Computed values

At the PET-OMat-S (machine-learned potential) level, monoclinic CuS2Y in P2/m shows an energy of formation of -1.4 eV/atom.
According to rVV10, monoclinic InS3Si in C2/m has an energy of formation of -0.6 eV/atom.